Calculated properties

| formula | symmetry | system | method | remark | result |
|---|---|---|---|---|---|
| Bi2 Mn1 O6 Zn1 | P4mm | - | r2SCAN+SOC | - | orbital moment per Mn atom (M ∥ a) -0.016 μ_B |
| La2O2(O2) | C2/m | holes | HSE06+SOC | - | thermopower at 600 K for a doping level of 1e+18 cm⁻³ 831 μV K⁻¹; thermopower at 600 K for a doping level of 1e+19 cm⁻³ 633 μV K⁻¹; thermopower at 600 K for a doping level of 1e+20 cm⁻³ 435 μV K⁻¹; thermopower at 600 K for a doping level of 1e+21 cm⁻³ 240 μV K⁻¹ |
| Lu1 Nb1 O4 | P2/c | F_O center, at (x, y, z) = (0.25, 0.07, 0.59), Wyckoff 4g | r2SCAN with HSE06 band edges | further charges may be stable | transition level ε(0/+1) measured down from the CBM 0.87 eV |
| Au1 Co2 Th2 | Cmmm | - | r2SCAN | - | V_zz at the Th nucleus 7.72 ×10²¹ V/m²; η of the EFG at Th 0.44; Th NQCC (absolute value) 581 MHz; highest NQR transition frequency for Th 168 MHz |
| antiperovskite Mn3PdN | - | - | r2SCAN | - | 1D u_rms(Mn) at 298 K 0.076 Å; 1D u_rms(Pd) at 298 K 0.079 Å; 1D u_rms(N) at 298 K 0.069 Å |
| Ba1 Ge1 Ir1 Mg2 | P4/mmm | - | r2SCAN | - | V_zz at the Ir nucleus -4.62 ×10²¹ V/m²; η of the EFG at Ir 0.00; Ir NQCC (absolute value) 91.2 MHz; highest NQR transition frequency for Ir 45.6 MHz |
| rhombohedral double perovskite Sr2CrOsO6 | - | 189Os Mössbauer effect | r2SCAN | - | signed quadrupole coupling constant (QCC) of Os 0.46 mm/s; V_zz at the Os nucleus 0.65 ×10²¹ V/m²; η of the EFG at Os 0.00 |
| Sr2Ir2Al | C2/c | - | r2SCAN | - | V_zz at the Ir nucleus -29.9 ×10²¹ V/m²; η of the EFG at Ir 0.26 |
| CaMnIrSi2 | I-4m2 | 193Ir Mössbauer spectrum | r2SCAN | - | Ir quadrupole splitting 0.66 mm/s; V_zz at the Ir nucleus 4.26 ×10²¹ V/m²; η of the EFG at Ir 0.00 |
| K3TiBr7 | Cm | - | r2SCAN+rVV10 shifted to the HSE06 gap | - | absorption coefficient at 589 nm from direct transitions 3.7 per μm |
| As1 O1 Se2 Y1 | P4/nmm | - | r2SCAN+rVV10 shifted to the HSE06 gap | - | energy at which direct absorption first reaches 10 per micrometre 0.64 eV; absorption coefficient at 589 nm from direct transitions 59 per μm |
| Au2 Na2 Si1 | C2/c | - | r2SCAN | - | V_zz at the Au nucleus 35.0 ×10²¹ V/m²; η of the EFG at Au 0.29 |